Si dangling bond back-bonded to three C atoms near the Al₂O₃/4H-SiC(0001) interface, 0.8 Å into the 4H-SiC from interface 1, the Si face, (0001), of 4H-SiC against Al2O3, total charge 0, reaction: Si• + NH3 → Si-NH2 + H | r²SCAN+rVV10 (remark: one path at one site in one model; an end point may not be fully relaxed; more than one step, with one saddle converged; not checked against measurements) | transition-state energy, ETS, with the bare neutral dangling bond and NH₃ in the gas phase as the energy zero: 0.48 eV
dangling bond on an As atom bonded to two Ga atoms and one In atom close to the In₀.₅Ga₀.₅As(110)/Al₂O₃ interface, 1.0 Å into the In0.5Ga0.5As from interface 1, the upper (110) face of In0.5Ga0.5As against Al2O3, total charge 0, reaction: As• + NH3 → As-NH2 + H | r2SCAN (remark: one path at one site in one model; the released atom ends up bonded, not free; an end point may not be fully relaxed; more than one step, with one saddle converged; not checked against measurements) | transition-state energy, ETS, with the bare neutral dangling bond and NH₃ in the gas phase as the energy zero: 1.92 eV